An In atom (bonded to 6 O; 2.72 Å from the defect) at an O vacancy holding two H (charge +2; as one H on metal and a hydroxyl; the missing O was bonded to 1 In and 2 Ga; nearest metals Ga at 1.7 Å, In at 2.2 Å, Ga at 2.5 Å, Zn at 3.0 Å and Ga at 3.5 Å) in low-density a-InGaZnO4 model with ρ = 5.53 g·cm⁻³ was studied in r2SCAN meta-GGA (remark: such values missed their lab check, which had only other elements; a learned potential made the glass), where its ¹¹⁵In NMR quadrupolar coupling parameter C_Q equals 182 MHz and its quadrupolar asymmetry parameter η_Q equals 0.56.